| compound | symmetry | functional | result |
|---|---|---|---|
| CuP4Se3Cl | P21/c, No. 14 | r2SCAN+rVV10 | DOS effective mass m*_DOS (holes) 3.6 m_e; effective density of states in the valence band at 300 K 1.7e+20 cm^-3; energy separation ΔE to the next valence band 0.00 eV |
| Pt(IO3)4 | P-1, No. 2 | r2SCAN+rVV10 | DOS effective mass m*_DOS (holes) 9.6 m_e; effective density of states in the valence band at 300 K 7.4e+20 cm^-3; energy separation ΔE to the next valence band 0.03 eV |
| Ge3As2P | C2/m, No. 12 | r2SCAN+rVV10 | DOS effective mass m*_DOS (holes) 1.3 m_e; effective density of states in the valence band at 300 K 3.8e+19 cm^-3; energy separation ΔE to the next valence band 0.26 eV |
| C5H6AgNO3 | P21/c, No. 14 | r2SCAN+rVV10 | DOS effective mass m*_DOS (holes) 18 m_e; effective density of states in the valence band at 300 K 2e+21 cm^-3; energy separation ΔE to the next valence band 0.00 eV |
| AlSe | C2/m, No. 12 | r2SCAN+rVV10 | DOS effective mass m*_DOS (holes) 0.88 m_e; effective density of states in the valence band at 300 K 2.1e+19 cm^-3; energy separation ΔE to the next valence band 1.42 eV |
| stibnite-type BiSbSe3 | - | r2SCAN+rVV10 | DOS effective mass m*_DOS (holes) 3.0 m_e; effective density of states in the valence band at 300 K 1.3e+20 cm^-3; energy separation ΔE to the next valence band 0.00 eV |
| NpCl2F2 | P-1, No. 2 | r2SCAN+rVV10 | DOS effective mass m*_DOS (holes) 7.6 m_e; effective density of states in the valence band at 300 K 5.2e+20 cm^-3; energy separation to the next valence band of the same spin 0.08 eV |
| Mn(C4H4N2)2(SeCN)2 | C2/m, No. 12 | r2SCAN+rVV10 | DOS effective mass m*_DOS (holes) 9.8 m_e; effective density of states in the valence band at 300 K 7.7e+20 cm^-3; energy separation to the next valence band of the same spin 0.15 eV |
| SbS2 | C2/m, No. 12 | r2SCAN+rVV10 | DOS effective mass m*_DOS (holes) 1.3 m_e; effective density of states in the valence band at 300 K 3.8e+19 cm^-3; energy separation ΔE to the next valence band 0.53 eV |
| Cd3Ga2Cl8 | C2/m, No. 12 | r2SCAN+rVV10 | DOS effective mass m*_DOS (holes) 5.0 m_e; effective density of states in the valence band at 300 K 2.8e+20 cm^-3; energy separation ΔE to the next valence band 0.09 eV |
| CaAtCl | C2/m, No. 12 | r2SCAN+rVV10 | DOS effective mass m*_DOS (holes) 3.1 m_e; effective density of states in the valence band at 300 K 1.4e+20 cm^-3; energy separation ΔE to the next valence band 0.17 eV |
| GeB2O5 | P1, No. 1 | r2SCAN+rVV10 | DOS effective mass m*_DOS (holes) 7.6 m_e; effective density of states in the valence band at 300 K 5.2e+20 cm^-3; energy separation ΔE to the next valence band 0.14 eV |